Calculated properties

monoclinic C$_{7}$H$_{7}$LiO$_{4}$ (P2$_{1}$/c, no. 14)
functional: r2SCAN + spin-orbit coupling
spin splitting ΔE$_{VB}$: 0.00 meV
valence-band spin-splitting coefficient α: 0.00 eV Å
spin splitting Δ$_{CB}$: 0.00 meV
conduction-band spin-splitting coefficient α: 0.00 eV Å